{"compound": "HfTa2C3", "space_group": "I4/mmm", "system": "Zr_Hf defect, sublattice concentration 1/5", "method": "r2SCAN", "a [Å]": 3.199, "cell parameter along the c axis [Å]": 13.55, "average of the 6 shortest interatomic distances from the doping site [Å]": 2.288, "change in cell volume per atom [%]": 0.326}
{"compound": "AlCu", "space_group": "R-3m", "system": "(11-20) surface, 4.2 Å film", "method": "PBE", "avg. NN distance rNN [Å]": 2.589, "slab thickness between the outermost nuclei [Å]": 2.907, "closest atom–atom distance [Å]": 2.555}
{"compound": "Heusler TiRu2Al", "space_group": "Fm-3m", "system": "Si_Al defect, sublattice concentration 1/8", "method": "r2SCAN", "substitution energy [eV]": -0.6}
{"compound": "HfZr2O6", "space_group": "C2", "method": "WC", "electron band mass [mₑ]": 1.00}
{"compound": "WMo2SnTe8", "space_group": "Pm", "system": "Sb_Te defect (site 8 of 8), sublattice concentration 1/16", "method": "r²SCAN+D3(BJ)", "electronic DOS in a window of about ±0.4 eV centered on the Fermi energy [states/eV per atom]": 0.441}
{"compound": "Pt4S3Se5", "space_group": "P3m1", "system": "Cl_S defect (site 1 of 3), sublattice concentration 1/9", "method": "rev-vdW-DF2", "electronic DOS in a window of about ±0.4 eV centered on the Fermi energy [states/eV per atom]": 0.314}
{"compound": "Ni3Sn2Sb2", "space_group": "C2/m", "method": "PBE", "closest atom–atom distance [Å]": 2.540}
{"compound": "HgCd2SeTe2", "space_group": "I-4m2", "system": "(100) surface plane, 4.6 Å slab", "method": "revPBE+D3", "EA [eV]": 3.6}
{"compound": "SrCaTe2", "space_group": "P4/mmm", "system": "(110) surface plane, 19.4 Å slab", "method": "LAK", "EA [eV]": 2.5}
{"compound": "HfTiN2Cl2", "space_group": "P21/m", "method": "SevenNet-0+D3(BJ) (machine-learned potential)", "E_f [eV atom⁻¹]": -1.8}
{"compound": "SrCd2As2", "space_group": "P-3m1", "system": "(0001) surface plane, 14.7 Å slab", "method": "PBE+D3", "EA [eV]": 3.8}
{"compound": "titanium(IV) oxide", "space_group": "P63/mmc", "method": "PBEsol", "a [Å]": 5.903, "cell parameter along the c axis [Å]": 9.622, "ρ_calc [g cm⁻³]": 1.827, "avg. NN distance rNN [Å]": 1.806, "average distance from Ti to its 4 nearest neighbors [Å]": 1.806, "lab value": "TiO2 (α): density = 4.14 g/cm³"}
{"compound": "TaMoSe4", "space_group": "P-6m2", "system": "neutral Se-on-Ta antisite, 24-atom cell", "method": "PBE+D3(BJ)", "electronic DOS in a window of about ±0.4 eV centered on the Fermi energy [states/eV per atom]": 0.217}
{"compound": "SiGe", "space_group": "Pmm2", "system": "(010) surface, 5.9 Å film, hydrogen-capped", "method": "HSE06@PBE", "calculated band-gap energy [eV]": 2.2, "lab value": "Si0.5Ge0.5 (alloy, amorphous): optical gap = 1.43 eV (film, hydrogenated a-Si,Ge:H, about 50 at.% Ge, magnetron sputtered, Tauc plot)"}
{"compound": "α-tin(II) oxide", "space_group": "P4/nmm", "system": "2D sheet, 1-layer-thick film", "method": "LDA", "E_f [eV atom⁻¹]": -1.4}
{"compound": "MnFeCo", "space_group": "Fmm2", "system": "(100) surface plane, 4.1 Å slab", "method": "PBE", "electronic DOS in a window of about ±0.2 eV centered on the Fermi energy [states/eV per atom]": 1.312, "spin polarisation near the Fermi level [%]": -42.81, "max. atomic spin moment ms [μB]": 3.669}
{"compound": "Li3Ag", "space_group": "Fm-3m", "system": "neutral V_Ag defect, 32-atom cell, Li-rich growth conditions", "method": "SevenNet-l3i5 (machine-learned potential)", "defect formation energy [eV]": 0.4}
{"compound": "ZrTiSi2", "space_group": "Pmn21", "system": "(100) surface, 9.3 Å film", "method": "LDA", "remark": "doubtful: it includes the strain energy of another functional's geometry", "surface formation energy [J/m^2]": 2.2}
{"compound": "Mg2PBr", "space_group": "R3m", "system": "(11-20) surface plane, 4.2 Å slab", "method": "SCAN", "remark": "doubtful: it includes the strain energy of another functional's geometry", "surface formation energy [J/m^2]": 0.4}
{"compound": "wurtzite AlN", "space_group": "P63mc", "system": "neutral O interstitial, 36-atom cell, N-rich", "method": "LDA", "remark": "doubtful: it includes the strain energy of another functional's geometry", "defect formation energy [eV]": 0.4}
{"compound": "IrPt3Si4", "space_group": "Pm", "system": "Co substituting for Ir, 1 in 4", "method": "PBE", "substitution energy [eV]": 0.4}
{"compound": "Ti3C2F", "space_group": "P-4m2", "method": "PBE", "electronic DOS in a window of about ±0.4 eV centered on the Fermi energy [states/eV per atom]": 0.741}
{"compound": "WMoS4", "space_group": "P-3m1", "system": "neutral V_Mo defect, supercell size: 48 atoms", "method": "r²SCAN+rVV10", "remark": "doubtful", "cell spin magnetic moment [μB]": 2, "max. atomic spin moment ms [μB]": 0.209}
{"compound": "LiAg2Br3", "space_group": "Cmmm", "method": "PBE", "calculated band-gap energy [eV]": 0.9}
{"compound": "MoNi", "space_group": "P4/nmm", "method": "PBE", "wavenumber of the lowest-lying optical phonon at the Brillouin zone centre (negative if imaginary) [cm⁻¹]": -27.52}
{"compound": "NaCl-type tin(II) selenide", "system": "(110) surface plane, 10.5 Å slab", "method": "PBE", "work function φ [eV]": 4.0, "lab value": "SnSe (Pnma): work function = 3.9 eV"}
{"compound": "Hf2Ta2VC5", "space_group": "R3m", "system": "N_C defect (site 4 of 5), 6.67% N-doped", "method": "PBEsol", "a [Å]": 3.147, "cell parameter along the c axis [Å]": 38.29, "average of the 6 shortest interatomic distances from the doping site [Å]": 2.269, "change in cell volume per atom [%]": -0.335}
{"compound": "Sc3Hf3FeTe2", "space_group": "Amm2", "method": "PBEsol", "remark": "doubtful: it includes the strain energy of another functional's geometry", "E_f [eV atom⁻¹]": -0.6}
{"compound": "TiTaRu2", "space_group": "P4/mmm", "system": "(110) surface plane, 4.3 Å slab", "method": "r2SCAN", "surface formation energy [J/m^2]": 2.4}
{"compound": "InGaAlAs3", "space_group": "P3m1", "system": "(11-20) surface plane, 4.1 Å slab", "method": "HSE06@PBE", "calculated lowest direct bandgap [eV]": 2.455}
{"compound": "TaNbAsP", "space_group": "Pc", "system": "Mo_Nb defect, sublattice concentration 1/8", "method": "r2SCAN", "calculated highest occupied to lowest unoccupied eigenvalue gap [eV]": 0.000}
{"compound": "Ba4HfSnPb2O12", "space_group": "I4/mmm", "method": "PBEsol", "remark": "doubtful", "harmonic mean of the directional hole effective masses [mₑ]": 0.700}